First-principles data

| Compound | Functional | Result |
|---|---|---|
| SiBr4 adsorbed on the Si-terminated (112) surface of tetragonal MoSi2 | rev-vdW-DF2 | longest Br–Si bond in the adsorbed species 2.23 Å |
| SiH2Br2 adsorbed on Si-terminated tetragonal WSi2(112) | rev-vdW-DF2 | longest Br–Si bond in the adsorbed species 2.24 Å; longest Si–H bond in the adsorbed species 1.49 Å |
| SiBr4 adsorbate on NbSi2(10-12), Si-terminated | rev-vdW-DF2 | longest Br–Si bond in the adsorbed species 2.22 Å |